First-principles data

At the r2SCAN+rVV10 level, CsSbSe3Zn (P2_1/m) shows a quadrupole coupling size (Zn) of 3.39 MHz, a highest NQR line (Zn) of 0.907 MHz, a field gradient Vzz (Sb) of -10.5 ×10²¹ V/m², a field gradient's asymmetry (Sb) of 0.09, a quadrupole coupling size (Sb) of 138 MHz and a highest NQR line (Sb) of 41.3 MHz. According to r2SCAN meta-GGA, CaGa8Mn4 (I4/mmm) has a quadrupole coupling size (Mn) of 38.7 MHz and a highest NQR line (Mn) of 11.3 MHz.